1. Ca3 S1 Se1 Te1 in P3m1: r2SCAN+rVV10 modulus of rigidity 35 GPa, E 86 GPa
2. Bi2 Ca1 Sr1 in P-6m2: r2SCAN+rVV10 modulus of rigidity 18 GPa, E 47 GPa
3. Fe2 Ru8 Si3 Sn2 Ti5 in C2/m: r2SCAN+rVV10 modulus of rigidity 139 GPa, E 352 GPa
4. Ba6 Ca1 Ni2 O18 W3 in I4/m: r²SCAN modulus of rigidity 71 GPa, E 181 GPa
5. Al1 As32 Cd7 Mg8 Mo1 Sn15 in P-4: r2SCAN+rVV10 modulus of rigidity 25 GPa, E 65 GPa
6. Al1 Ga1 In1 Pt2 in P3m1: r2SCAN+rVV10 modulus of rigidity 55 GPa, E 149 GPa
7. PbCd3Ti4O12 in R-3: r²SCAN modulus of rigidity 35 GPa, E 87 GPa
8. O3 Sr1 in Aea2: r²SCAN modulus of rigidity 20 GPa, E 54 GPa
9. Au3GaAl8 in I4/mmm: r²SCAN modulus of rigidity 54 GPa, E 139 GPa
10. Ag1 Na3 S4 Se4 Y4 in C2/m: r²SCAN modulus of rigidity 28 GPa, E 70 GPa
11. Ag15 Cd8 Mo1 Se24 Si8 Te8 in P1: r2SCAN+rVV10 modulus of rigidity 13 GPa, E 35 GPa
12. Ca1 Ga2 Ni2 in I4/mmm: r²SCAN modulus of rigidity 28 GPa, E 76 GPa
13. La5Zn3P3O5Br2 in P4/nmm: r2SCAN+rVV10 modulus of rigidity 40 GPa, E 98 GPa
14. Ba7 F48 Ir8 Mg1 in P-1: r²SCAN modulus of rigidity 22 GPa, E 54 GPa
15. B1 F5 Ni1 in P4/n: r2SCAN+U modulus of rigidity 36 GPa, E 87 GPa
16. SrPbTe2 in P4/mmm: r2SCAN+rVV10 modulus of rigidity 23 GPa, E 58 GPa
17. Ba3 Hg1 Na2 Po2 Te2 in R-3m: r2SCAN+rVV10 modulus of rigidity 16 GPa, E 41 GPa
18. Pd30Rh6Te23 in P1: r²SCAN modulus of rigidity 28 GPa, E 76 GPa
19. Al1 As3 Ga2 Ge3 O18 in P321: r2SCAN+rVV10 modulus of rigidity 154 GPa, E 385 GPa
20. Ge1 Mg1 O6 Y2 in P21/c: r²SCAN modulus of rigidity 100 GPa, E 254 GPa
21. Al2 Zr3 in P42/mnm: r²SCAN modulus of rigidity 69 GPa, E 172 GPa
22. Al4 Au2 Ni3 in I4/mmm: r²SCAN modulus of rigidity 48 GPa, E 131 GPa
23. Mo1 O8 Sr5 in Pnnm: r²SCAN modulus of rigidity 43 GPa, E 112 GPa
24. CsLiAl2Te2Se2 in C2/m: r2SCAN+rVV10 modulus of rigidity 7 GPa, E 19 GPa
25. Au2 Mo3 N2 in P-3m1: r²SCAN modulus of rigidity 65 GPa, E 180 GPa
26. Sc2O2S (scandium oxysulfide) in P63/mmc: r²SCAN modulus of rigidity 75 GPa, E 193 GPa
27. Al3W4N8 in P63/mmc: r²SCAN modulus of rigidity 220 GPa, E 532 GPa
28. In13 Li1 Ni6 in I-4m2: r²SCAN modulus of rigidity 36 GPa, E 95 GPa
29. Ni3 Si1 W2 in R-3m: r²SCAN modulus of rigidity 162 GPa, E 411 GPa
30. Cs1 Cu1 Mg1 Te2 in I-4m2: r2SCAN+rVV10 modulus of rigidity 16 GPa, E 40 GPa
31. Cu3 Ge2 Nb2 O12 in P-1: r2SCAN+U modulus of rigidity 52 GPa, E 131 GPa
32. Au7 Ir3 Zr5 in Imm2: r²SCAN modulus of rigidity 53 GPa, E 145 GPa